Computed values

interstitial O atom in the vicinity of the SiO2/Si3N4 interface (3.0 Å inside a-SiO2 from interface 1, Si coordination number 2 (q = 0) and 2 (q = -2)) was studied in hybrid DFT (HSE06) (remark: one site in one model; a metastable level; not converged with the cell's size; its depth differs with its charge; this method missed its lab check), where its trap energy ET − EV for the -1/-2 transition, with respect to the a-Si3N4 valence band equals 1.58 eV, its trap level (-1/-2) below EC of a-Si3N4 equals 2.86 eV, its trap energy ET − EV for the -1/-2 transition, with respect to the a-SiO2 valence band equals 3.97 eV and its trap level (-1/-2) below EC of a-SiO2 equals 3.50 eV.